Computed values

Q: What does r2SCAN with hybrid band edges give for the amorphous Hf0.8Si0.2O1.45N0.36–MoTe2 monolayer interface (remark: a learned potential made the glass; this method failed its lab check)?
A: The electron barrier is 1.583 eV and the hole barrier is 2.334 eV.